Computed values

Task: estimate the DD-PBE0 on HSE06 geometries result for the (Ga_{Al} + Cu_{i}) complex in sapphire (Al2O3) (q = +3, S = 1, approximate C1 symmetry).
Answer: net unpaired spin on all aluminum atoms combined -0.01 electrons, net unpaired spin on all copper atoms combined 1.04 electrons, net unpaired spin on all gallium atoms combined 0.00 electrons and net unpaired spin on all oxygen atoms combined 0.97 electrons

Q: What does DFT-HSE06 give for the (Hf_{Al} + Y_{Al}) complex in wurtzite AlN (spin-1/2 center with charge 0 and roughly C1 symmetry)?
A: The net unpaired spin on all aluminum atoms combined is 0.18 electrons, the net unpaired spin on all hafnium atoms combined is 0.31 electrons, the net unpaired spin on all nitrogen atoms combined is 0.29 electrons and the net unpaired spin on all yttrium atoms combined is 0.22 electrons.